Computed values

Compound  Symmetry  System  Method  Result
Hf2CGe  Imm2  on the lattice of Hf2CSi  LAK  density of states N(E) averaged over approximately E_F ± 0.2 eV 0.635 states/eV per atom; ⟨v_F⟩ 3.531 10⁵ m/s
TlRbSn₂I₆  No. 123  -  GGA-PBEsol  calculated direct band gap 0.174 eV